With r²SCAN+D3(BJ), we obtain for ScSbSe3 (P2_1/m) (+2% uniaxial strain along [100]) a maximum first-shell bond length around scandium of 2.841 Å and a mean lateral strain ε_lat of -0.579 %.